Q: What does transition-state theory on HSE06-D3(BJ)//r2SCAN+rVV10 give for the reaction [CH3O3S]* + MoCl5 → Cl* + [CH3O3S]MoCl4 at a full inhibitor layer of methanesulfonic acid (bound by MeSO3H + NH2* → CH3SO3* + NH3; 3.4 per nm²), less one molecule per cell, on amorphous Si$_{3}$N$_{4}$ with 4.3 NH$_{2}$ and 4.3 NH per 100 Å² of surface (1.16 nm² cell, gas at 10 Pa) (remark: not checked against measurements; from a constrained structure, not a true saddle; its edge-sharing tetrahedra may be unusually reactive; one patch of a glass that a learned potential made; the slab has a lower form; with estimated vibrations)?
A: The log10 of the surface reaction rate constant relative to the adsorbed state, k in s⁻¹, T = 400 °C is -10.2.

Task: estimate the r2SCAN + harmonic transition-state theory result for a V_O defect in the vicinity of the interface between a-Al$_{2}$O$_{3}$ and the (11-20) surface of ZnO (0.5 Å into the ZnO from interface 1, total charge +1, reaction: H in the O vacancy → the vacancy + H on a nearby anion) (remark: one path at one site in one model; only H's modes are counted; no tunnelling; not checked against measurements).
Answer: hydrogen-to-deuterium isotope effect on the forward reaction rate at 125 °C 1.5, hydrogen-to-deuterium isotope effect on the forward reaction rate at 400 °C 1.4, ratio of reverse rate constants for H and D, k$_{r}$(H)/k$_{r}$(D), at 125 °C 4.8 and ratio of reverse rate constants for H and D, k$_{r}$(H)/k$_{r}$(D), at 400 °C 2.6

Task: estimate the r²SCAN result for an O atom (bonded to 2 Ga and 1 Zn; 3.44 Å from the defect) at an O vacancy holding two H (charge +2; as one H on metal and a hydroxyl; the missing O was bonded to 2 In, 1 Ga and 1 Zn; nearest metals Ga at 1.7 Å, Zn at 2.2 Å, In at 2.3 Å, In at 2.3 Å and In at 3.7 Å) in InGaZnO$_{4}$ (amorphous, quench rate = 270 K/ps) (remark: not checked against measurements; a learned potential made the glass; without the cell's charged background, about 0.2 eV higher per unit of positive charge; with the core hole its sign may differ).
Answer: O 1s XPS binding energy shift (initial-state approximation) referenced to the mean of all O sites in the defect-free film 0.55 eV and initial-state ΔBE(O 1s) vs. the same atom without the defect 0.27 eV

Task: estimate the HISS result for a Ge dangling bond (backed by two Ge and one O) with P in place of the Ge near the interface of Al2O3 on Ge(001) (0.8 Å into the Ge from interface 1, the upper (001) face of Ge against Al2O3) (remark: one site in one model; not checked against measurements).
Answer: passivation reaction energy (negative if exothermic) exchanging atoms with black P and Ge (Fermi level at mid-gap of Ge) -0.50 eV

Task: estimate the GGA-PBEsol result for migration of the O$_{\mathrm{N}}$–v$_{\mathrm{N}}$ pair in osbornite (TiN) (path: the lowest for long-range travel) (remark: a rival form or path lies close; not checked against measurements).
Answer: activation energy for migration under hydrostatic strain, volume change -1.5% 3.423 eV, activation energy for migration under hydrostatic strain, volume change +1.5% 3.089 eV, diffusion barrier with +2% equibiaxial strain applied in the (001) plane (most favourable orientation) 2.731 eV, E$_{m}$ under [100] uniaxial stress at -1% strain (most favourable orientation) 3.250 eV and E$_{m}$ under [100] uniaxial stress at +1% strain (most favourable orientation) 3.135 eV

Q: What does HSE06 (relaxed in HSE06) give for amorphous indium zinc oxide (1:2 In:Zn) with one O replaced by N (at an O site originally bonded to Zn at 2.02 Å, Zn at 2.04 Å, In at 2.09 Å, In at 2.16 Å) (remark: a learned potential made the glass; not checked against measurements, and a related check on crystals missed; one site in one model)?
A: The energy of reaction of ½N$_{2}$ with the oxygen vacancy of charge 0 to give a filled site of charge -1 (Fermi level at the bottom of the conduction band, negative if energetically favourable) is 1.22 eV and the energy of reaction of ½N$_{2}$ with the oxygen vacancy of charge +2 to give a filled site of charge -1 (Fermi level at the bottom of the conduction band, negative if energetically favourable) is 1.66 eV.

Q: What does r2SCAN on r2SCAN+rVV10 geometries give for the adsorbed product of the step HfCl4 → HfCl3* + Cl* on clean (111) surface of Cu$_{2}$O (coverage 0.81 per nm²) (remark: another termination may be more stable; the surface is metastable, as it has a lower form; the product may have lower forms)?
A: The adsorption-induced vacuum level shift ΔE$_{vac}$ (relative to the surface without adsorbate) is 0.84 eV.

Task: estimate the PBE0-D3(BJ)/SMD//B3LYP-D4 result for Y–O bond cleavage in Y(OH)$_{2}$(H$_{2}$O)-OY(OH)$_{2}$(H$_{2}$O) (a cluster model of Y$_{2}$O$_{3}$) by HCl in aqueous solution (3 further explicit waters, etchant at 1 mol/L, its parts already together, a path on which the metal first binds the new group) (remark: this method missed its lab check; the change with temperature is unreliable; the metal has fewer neighbors than in many solids, so may react far more easily than its film; the metal may hold too few waters; ωB97M-V's barriers on metals are below measured ones; forms with a further bridge, which can be much lower, were left out).
Answer: log10 of the per-bond transition state theory rate in s⁻¹ at 80 °C with 1 M preformed etchant complex 5.6

Task: estimate the HSE06 + transition-state theory with a kT/h prefactor result for a Si dangling-bond defect (nearest neighbors: two O, one Si) near the Si$_{0.75}$Ge$_{0.25}$(110)/SiO$_{2}$ interface with the Si$_{0.75}$Ge$_{0.25}$ epitaxially strained to Si (1.4 Å into the amorphous SiO2 from interface 1, total charge 0, reaction: Si-H → bare Si + H on a nearby anion) (remark: one path at one site in one model; this method missed its lab check).
Answer: lg(k$_{f}$/s⁻¹), ZPE-corrected, at 125 °C -29.5, lg(k$_{f}$/s⁻¹), ZPE-corrected, at 400 °C -11.9, log10 of the ZPE-corrected reverse rate constant in s⁻¹ at 125 °C 3.0 and log10 of the ZPE-corrected reverse rate constant in s⁻¹ at 400 °C 7.3

Q: What does scalar-relativistic LDA give for an isolated pair of neutral B and W atoms (lowest electronic state found, relative to the separate atoms) (remark: not checked against measurements)?
A: The interaction energy ΔE$_{int}$ at 0.15 Å is 10797.6 eV, the interaction energy ΔE$_{int}$ at 0.2 Å is 5941.2 eV, the interaction energy ΔE$_{int}$ at 0.25 Å is 3609.3 eV, the interaction energy ΔE$_{int}$ at 0.3 Å is 2352.0 eV, the interaction energy ΔE$_{int}$ at 0.35 Å is 1594.2 eV and the interaction energy ΔE$_{int}$ at 0.4 Å is 1107.2 eV.

Task: estimate the r2SCAN+rVV10 result for the band of the antisymmetric C-H stretch of CH3 bonded to Si (2 modes per cell) at the reacting site before the step Cl* + SiMe3* → SiMe3Cl (earlier: SiMe3Cl dissociates at its bond to Cl) on bare Ru(0001) (1.0 nm² cell) (remark: not checked against measurements).
Answer: infrared band strength per cell for out-of-plane polarisation 3.5 km/mol

Q: What does transition-state theory on r2SCAN+rVV10 give for one HF molecule in amorphous SiN:H containing 20 at.% hydrogen (modeled as Si$_{44}$N$_{62}$H$_{26}$) (remark: not checked against measurements; the glass is a bond-switching model; for the intact gas, which may also react with the glass; may be too low, as a cell with no path isn't counted; uncertain by an order of magnitude or more; a real film may be far more permeable; in some cells one of the path's saddles is unconfirmed, so the barrier may be too low)?
A: The log₁₀[P/(mol m⁻¹ s⁻¹ Pa⁻¹)] for the dilute gas at 200 °C, 3-cell median is -17.6 and the log₁₀[P/(mol m⁻¹ s⁻¹ Pa⁻¹)] for the dilute gas at 400 °C, 3-cell median is -17.0.

Task: estimate the PBEsol ΔSCF on r2SCAN+rVV10 geometries result for a surface W atom (bonded to 10 W, and to 2 C of the adsorbate; level with the adsorbate-free surface's top heavy atom) beside intact adsorbed hexafluoroacetylacetone (enol) on adsorbate-free W (110) facet (coverage 0.88 per nm²) (remark: its lab check passed, but had no case like this).
Answer: W 4f7/2 core-level binding energy relative to E$_{F}$ (calibrated against one experimental peak) 31.02 eV and XPS chemical shift of W 4f7/2 from the substrate component -0.37 eV

Task: estimate the RPBE//rev-vdW-DF2 result for the CH$_{2}$CHCH$_{2}$ adlayer on the Si-terminated CoSi$_{2}$(111) surface (1.12 nm² cell) (remark: not checked against measurements; the surface itself rearranges; the thin slab's top layer has slid).
Answer: average formation energy per adsorbate at a coverage of 4.5 nm⁻², relative to gas-phase CH$_{4}$ and H$_{2}$ 3.77 eV, average formation energy per adsorbate at a coverage of 5.4 nm⁻², relative to gas-phase CH$_{4}$ and H$_{2}$ 3.87 eV, average formation energy per adsorbate at a coverage of 6.3 nm⁻², relative to gas-phase CH$_{4}$ and H$_{2}$ 3.95 eV and average formation energy per adsorbate at a coverage of 8.1 nm⁻², relative to gas-phase CH$_{4}$ and H$_{2}$ 4.13 eV

Task: estimate the LDA on r2SCAN+rVV10 geometries result for a free-standing (001) film of 6 cation layers cut from tetragonal (P42/nmc) Hf0.5Zr0.5O2 (indexed on a 3.6 × 3.6 × 5.2 Å cell, Hf and Zr in alternate planes, with 1 HF taken up on each face per 26 Å² cell) (remark: not checked against measurements; the film left that phase as it relaxed, and what it became depends on the search; sensitive to the arrangement of H).
Answer: absolute vacuum-level difference between the two surfaces 0.00 eV

Q: What does transition-state theory on HSE06-D3(BJ)//r2SCAN+rVV10 with a ωB97M-V cluster correction give for the etch step (*Si)3Si• + SF6(g) → (*Si)3SiF + SF5(g) (the dangling bond taking F from SF6) on Si(111), with one H on each top Si atom (1.15 nm² cell) (remark: r2SCAN+rVV10 missed its lab check on barriers; semilocal DFT tends to lower or remove radicals' barriers)?
A: The log10 of the elementary-step rate per free surface site in s⁻¹ from the gas at p = 1 Torr and T = 25 °C is -4.5, the log10 of the elementary-step rate per free surface site in s⁻¹ from the gas at p = 1 Torr and T = 250 °C is -0.9, the log10 of the elementary-step rate per free surface site in s⁻¹ from the gas at p = 1 Torr and T = 600 °C is 1.2, the log10 of the elementary-step rate constant in s⁻¹ from the adsorbed state at T = 25 °C is 3.5 and the log10 of the elementary-step rate constant in s⁻¹ from the adsorbed state at T = 250 °C is 7.8.

Task: estimate the r2SCAN+rVV10 result for the etch step (*O)2Si(CH3)2 + HF(g) + HF(g) → (*O)SiF(CH3)2 + *OH + HF(g) (HF breaking the Si-O back bond, with a second HF as the proton's relay) on amorphous SiO$_{2}$ functionalized with Si-CH$_{3}$ at 4.1 groups per nm² (at the Si that starts bonded to O at 1.64, O at 1.65, C at 1.84 and C at 1.85 Å, whose 1.65 Å bond breaks, 1.45 nm² cell) (remark: may include the release of crowding strain; one patch of a glass that a learned potential made; one site of one small amorphous model).
Answer: d(Si–F) of the new bond in the product 1.62 Å and d(O–H) of the new bond in the product 0.97 Å

Q: What does HSE06 ΔSCF on r2SCAN geometries give for an O atom (neighbours Ga at 1.93 Å (which has 4 O), Zn at 2.00 Å (4 O), Zn at 2.00 Å (4 O), In at 2.51 Å (5 O); 2.87 Å from the defect) at an O vacancy (charge +2; the missing O was bonded to 1 In and 2 Zn; nearest metals In at 2.3 Å, Zn at 2.6 Å, Zn at 2.9 Å, Zn at 2.9 Å and Zn at 3.1 Å) in amorphous indium gallium zinc oxide with an atomic ratio of In:Ga:Zn = 1:3:6 (remark: not checked against measurements; a learned potential made the glass; without the cell's charged background, about 0.2 eV higher per unit of positive charge)?
A: The ΔBE(O 1s) relative to the O mean in the defect-free film is 0.37 eV.

Task: estimate the r2SCAN-D4//ωB97X-D3(BJ) result for the dissociative (e,2e) ionization of gas-phase OCH$_{2}$CF$_{3}$ to HCHO⁺ and neutral CF$_{3}$ (parent molecule: 2,2,2-trifluoroethoxyl radical) (remark: not checked against measurements).
Answer: E$_{th}$ (thermochemical, 0 K) 11.46 eV

Q: What does LAK give for tetragonal TaNi$_{3}$ (remark: not checked against measurements)?
A: The ballistic conductance per unit area across the (001) plane is 0.545 ×10¹⁵ S/m², the ballistic conductance per unit area across the (100) plane is 0.519 ×10¹⁵ S/m², the ballistic conductance per unit area across the (110) plane is 0.565 ×10¹⁵ S/m², the ballistic conductance per unit area across the (101) plane is 0.531 ×10¹⁵ S/m², the ballistic conductance per unit area across the (111) plane is 0.567 ×10¹⁵ S/m² and the ⟨G/A⟩ in the ballistic limit, averaged over all plane normals is 0.552 ×10¹⁵ S/m².

Task: estimate the r2SCAN ΔSCF result for the N-Zn pair (N$_{\mathrm{O}}$–Zn$_{\mathrm{Sn}}$) in rutile SnO$_{2}$ (charge +3, atom: Zn with 4 O at 1.85 to 2.13 Å, part of the defect) (remark: such values missed their lab check, which had only other elements).
Answer: Zn 2p BE shift referenced to the zinc-on-tin defect with charge -2 2.55 eV, initial-state term of ΔE$_{B}$(Zn 2p) (reference: Zn on the Sn site, defect charge -2) 3.00 eV and final-state component of the Zn 2p CLS (vs. Zn_Sn with q = -2) -0.45 eV

Task: estimate the r2SCAN-D4//ωB97X-D3(BJ) result for the gas-phase dissociation Mo(CO)5(PMe3) → Mo(CO)4(PMe3) + CO (remark: not checked against measurements).
Answer: bond dissociation energy (BDE) at 0 K 1.82 eV

Q: What does RPBE//rev-vdW-DF2 give for N$_{2}$H$_{4}$* → 2 NH$_{2}$* on Hf/N-terminated HfN(100) (remark: not checked against measurements; the program warned about an electronic state)?
A: The reaction energy with each species adsorbed separately is -2.78 eV.

Task: estimate the ωB97M(2)//PBE0-D3(BJ) result for the gas-phase reaction IrCl(PF3)2 → Ir(PF3)2 + Cl (remark: not checked against measurements).
Answer: ΔH$_{diss}$(298 K) of the bond 441.8 kJ mol⁻¹

Task: estimate the a collision-limit estimate on ωB97M-V//PBE0-D3(BJ) result for the gas-phase reaction PH2I → PH2 + I (remark: not checked against measurements).
Answer: log10 of the upper limit to the high-pressure-limit rate constant (s⁻¹) at 200 °C -6.5, log10 of the upper limit to the high-pressure-limit rate constant (s⁻¹) at 300 °C -2.6 and log10 of the upper limit to the high-pressure-limit rate constant (s⁻¹) at 400 °C 0.1

Q: What does r²SCAN give for an O atom (bonded to 1 In and 2 Ga; 2.86 Å from the defect) at interstitial H (charge -1; as H on metal; nearest metals In at 1.9 Å, In at 1.9 Å, Ga at 2.8 Å, Ga at 2.9 Å and In at 3.2 Å) in amorphous indium gallium zinc oxide with an atomic ratio of In:Ga:Zn = 4:2:3 (remark: not checked against measurements; a learned potential made the glass; usually not the lowest form at this charge; without the cell's charged background, about 0.2 eV higher per unit of positive charge; with the core hole its sign may differ)?
A: The O 1s XPS binding energy shift (initial-state approximation) referenced to the mean of all O sites in the defect-free film is 0.04 eV and the initial-state ΔBE(O 1s) vs. the same atom without the defect is 0.04 eV.

Task: estimate the LDA result for wz-ZnO:Na,Ga with 16.7% Na and 16.7% Ga as percentages of all cation sites (stress-free, one quasi-random Zn32Na8Ga8O48 cell, single domain) (remark: not checked against measurements; the gap is narrow, which makes responses unsure).
Answer: stiffness coefficient C11 181 GPa, stiffness coefficient C12 109 GPa, stiffness coefficient C13 97 GPa, stiffness coefficient C33 177 GPa and stiffness coefficient C44 35 GPa

Q: What does HSE give for the Cu interstitial (Cu$_{\mathrm{i}}$) in monoclinic ZrO$_{2}$ (P2$_{1}$/c) (remark: a lower state may be missing; less sure for a partly filled d or f shell; the host's gap may be too narrow; this method missed its lab check)?
A: The (2+/3+) level relative to the valence band maximum is 0.84 eV, the (2+/3+) level's depth below the conduction band minimum is 4.43 eV, the (+/2+) level relative to the valence band maximum is 2.50 eV, the (+/2+) level's depth below the conduction band minimum is 2.76 eV, the (−/+) level relative to the valence band maximum is 4.65 eV and the (−/+) level's depth below the conduction band minimum is 0.62 eV.

Q: What does B2GP-PLYP-D3(BJ)//ωB97X-D3(BJ) give for the gas-phase dissociation BeI → Be + I (remark: not checked against measurements)?
A: The bond dissociation energy (BDE) at 0 K is 2.38 eV.

Task: estimate the LAK on r2SCAN geometries result for GaAs (F-43m) with Si replacing 1.56% of the Ga atoms (3.4×10²⁰ cm⁻³) (periodic array of neutral dopants, at the undoped r2SCAN lattice, no spin-orbit coupling) (remark: not checked against measurements; the sampled k-points may miss some valleys).
Answer: Fermi energy E$_{F}$ above the conduction-band minimum (CBM) 0.507 eV

Task: estimate the RPBE//r2SCAN+rVV10 result for the etch step *NH2 + *NH → *N + NH3(g) (NH3 forming from NH2 and a neighbouring NH; once the site has reacted with 3 HF) on bare GaN(10-10) (0.99 nm² cell) (remark: not checked against measurements; the initial surface may have a lower form).
Answer: reaction energy ΔE with the products at infinite separation 3.09 eV and reaction energy (to the adsorbed products, before desorption) 2.17 eV

Q: What does ωB97M-V//r2SCAN+rVV10 give for the etch step *AlF3 + HCl(g) → *AlF3-Cl + H (on 1 O) (HCl splitting its H-Cl bond) on fluorinated α-Al2O3(0001), with 15.3 bridging F per nm² (1.37 nm² cell) (remark: not checked against measurements; a lower path may exist; a surface atom is also pulled from its site)?
A: The E(TS) − E(adsorbed state) is 4.63 eV, the apparent activation barrier relative to the separated reactants is 4.49 eV and the overall energy barrier (largest energy rise from any state to any later state) is 4.63 eV.